crystal  symmetry  theory  result
Dy2Zn(SO4)2(TeO3)2  P-1, triclinic  r²SCAN  hole effective mass mh* at 3° from [100] 1.9 m₀; mh* (15° from c) 38 m₀; effective hole mass at 2 degrees from the direction perpendicular to the a–c plane 47 m₀
TaNb14Au  P4/mmm, tetragonal  r²SCAN  K0 182 GPa
La2MgAlN  P4/mmm, tetragonal  r²SCAN  σ_abs/V for a small spherical nanoparticle in water at λ = 400–700 nm 19 μm²/μm³; σ_abs/V for a small spherical nanoparticle in water at λ = 700–1350 nm 6.3 μm²/μm³
Nb5O12F  Pmma, orthorhombic  r²SCAN + SOC  spin-orbit-induced spin splitting in the valence band 0.00 meV; valence-band spin-splitting coefficient α 0.00 eV Å; conduction-band spin splitting Δc 0.00 meV; conduction-band spin-splitting coefficient α 0.00 eV Å